First-principles data

trigonal In4Al2PSb5 (P3m1), +1.5% biaxial strain in the (0001) plane; r2SCANh; calculated lowest direct band-gap energy E_dir: 0.182 eV
cubic Cs2HgPbCl6 (Fm-3m); HSE06; formation enthalpy: -1.44 eV per atom
monoclinic SrV2O6 (C2/m); PBEsol (remark: doubtful); electron band mass: 5.36 m0
orthorhombic In4GaPAs4 (Imm2), -2.4% uniaxial strain along [010]; BEEF-vdW; wavenumber of the lowest-lying optical phonon at the Brillouin zone centre (negative if imaginary): 42.62 cm⁻¹
tetragonal MgCd4Se5 (I-4); PBEsol (remark: without LO-TO splitting); highest phonon wavenumber at q = 0 (without LO–TO splitting): 272 cm⁻¹
monoclinic Zr2CuPdAl2 (C2/m); SevenNet-0 (machine-learned potential); formation enthalpy: -0.58 eV per atom
tetragonal YNiHgGe2 (I-4m2), +0.75% biaxial strain in the (001) plane; r2SCAN; volume: 18.7 A^3/atom
tetragonal Cs2SnCl4Br2 (I4/mmm); PET-MAD-S 1.6 (machine-learned potential); volume: 33.4 A^3/atom
trigonal Mg2Ti4CN (P-3m1); rev-vdW-DF2; volume: 15.1 A^3/atom
trigonal SnB2O3H2 (P31m), on the lattice of SnB2O3F2; HSE06; calculated band gap: 3.57 eV
monoclinic Ge5Si3C6 (Cm); PBEsol; wavenumber of the lowest-lying optical phonon at the Brillouin zone centre (negative if imaginary): 90.13 cm⁻¹
hexagonal Pb5HgSe4Te2 (P-6m2); HSE06; formation enthalpy: -0.36 eV per atom
tetragonal BaMn2Bi2 (I4/mmm), at 1.5 GPa; PBEsol (remark: without LO-TO splitting); highest phonon wavenumber at q = 0 (without LO–TO splitting): 197 cm⁻¹
orthorhombic V2Mn3Al (Cmmm), +0.8% uniaxial strain along [100]; PET-OMat-S (machine-learned potential); E(ε) − E(0): 0.564 meV per atom; uniaxial tensile stress (negative in compression): 1.850 GPa
tetragonal CsLiZnTe2 (I-4m2); r2SCAN; formation enthalpy: -1.06 eV per atom
tetragonal NbRu2Cu (P4/mmm); HISS; calculated band gap: 0.00 eV